DFT results

Within HSE06, Hf₂NiSi₃ (Fmmm) is found to have a density of states N(E) averaged over approximately EF ± 0.4 eV of 0.190 states/eV per atom. Within r2SCAN+rVV10, lead incorporated on the aluminum sublattice (site 3 of 4) in In₃Al₄P₆As (Cm) (1 out of 12) is found to have a substitution energy E_sub of 2.35 eV. Within r²SCAN, phosphorus incorporated on the sulfur sublattice (site 6 of 6) in Cd₄Hg₃S₆Se (P1) (1 out of 12) is found to have a lattice parameter a of 4.164 Å, a b-axis length of 9.475 Å, a c lattice constant of 10.29 Å, an average distance from the impurity site to the 4 nearest atoms of 2.481 Å and a change in cell volume per atom of -0.202 %. The neutral nickel vacancy in CaPdNi₂ (R3̄m) (supercell size: 36 atoms) was studied in r²SCAN, where its density of states N(E) averaged over approximately EF ± 0.4 eV equals 0.690 states/eV per atom, its spin polarisation near the Fermi level equals -50.89 %, its total spin magnetic moment of the cell equals 8.764 μB and its maximum atom-resolved spin moment equals 0.625 μB.